Calculated properties

## W (110), bare, reaction Hf(MeCp)2Me(OMe) → C14H19HfO* + H* (by C-H scission; Hf(MeCp)2Me(OMe) = methoxo(methyl)bis(methylcyclopentadienyl)hafnium) at a full inhibitor layer of butanal (bound by butanal → C4H7O* + ½ H2; 4.0 per nm²), less one molecule per cell,, 1.48 nm² cell
r²SCAN+rVV10 results
dTS(C–H), reacting atoms: 1.53 angstrom
dTS(H–W), reacting atoms: 1.85 angstrom
dTS(C–W), reacting atoms: 2.29 angstrom

## chlorine at the coincidence-lattice interface of copper (111) with the aluminum-terminated (0001) face of α-phase Al2O3, substituting for Cu 0.8 Å from the interface plane, one solute atom per 0.72 nm², matched at 13:4 surface cells, rotated by 13.9°, Al2O3 strained by -4.2% and -4.2%
r²SCAN results
remark: not checked against measurements; an idealized interface, with no sites tried inside the Al2O3; the cell's two interfaces act on each other across the thin layer
segregation energy relative to a substitutional site in bulk Cu (negative = favorable segregation): -1.96 eV

## monoclinic zirconium oxide, interstitial hydrogen, net spin 1 μB at charge 0 and 0 μB at charge -1, in a metastable form at charge -1
DD-r²SCAN results
remark: one charge is never the lowest (negative U); a lower electronic state was found; such values missed their lab check
vertical optical ionization energy, electron to the conduction band, initial charge state -1: 1.02 eV

## Zn/Nb co-substituted wurtzite GaN with cation-site fractions of 25% Zn and 12.5% Nb, stress-free, one quasi-random Ga30Zn12Nb6N48 cell, single domain
HSE06 results
remark: not checked against measurements
piezoelectric stress coefficient e33: 0.96 C/m²
piezoelectric stress coefficient e31: -0.32 C/m²
piezoelectric stress coefficient e15: -0.18 C/m²
effective e31 of a clamped film: -0.65 C/m²

## Ge(100)-(2×1), with one H on each dimer atom, reaction Ge-H* + Sn(NMe2)4 → Ge-Sn(NMe2)3* + HNMe2 (ligand exchange on a hydrogen-ended surface), 1.28 nm² cell
r²SCAN+rVV10 results
length of the newly formed Sn-Ge bond in the product: 2.62 angstrom

## amorphous InGaZnO4 of low density (5.24 g/cm³), Ga atom (bonded to 4 O; 3.62 Å from the defect) at interstitial H (charge -1; as H on metal; nearest metals Ga at 1.5 Å, Zn at 2.7 Å, Ga at 2.8 Å, Ga at 3.0 Å and In at 3.0 Å)
HSE06 on r²SCAN geometries results
remark: such values missed their lab check; a learned potential made the glass; usually not the lowest form at this charge
nuclear quadrupole coupling constant C_Q of ⁷¹Ga: 20.7 MHz

## a-HfO2 (6.7 OH/nm²), reaction O-H* + HfI4 → O-HfI3* + HI at a full inhibitor layer of (dimethylamino)trimethylsilane (bound by SiMe3(NMe2) + H* → SiC3H9* + C2H7N; 2.5 per nm²), less one molecule per cell,, 1.19 nm² cell, gas at 10 Pa
transition-state theory on rev-vdW-DF2//r²SCAN+rVV10 results
remark: not checked against measurements; a higher saddle may lie on the way; a lower path may exist; from a constrained structure, not a true saddle; one patch of a glass that a learned potential made; the rate leaves out the wait in a deeper state, so may be far too fast; the top may be a constrained point on the way into the layer; with estimated vibrations
Arrhenius Ea of the reaction from the adsorbed state at 250 °C: 0.67 eV
log k (base 10, k in s⁻¹) for the surface reaction from the adsorbed state at 250 °C: 7.0
log10(k_−1/s⁻¹) for the reverse step at 250 °C: -0.8
log10 of the probability of reaction per gas-surface collision at 250 °C: -3.6

## gaseous SiMe2(OMe)2, name: dimethoxydimethylsilane
ωB97M-V without VV10//ωB97X-D3(BJ) results
dipole moment: 0.30 D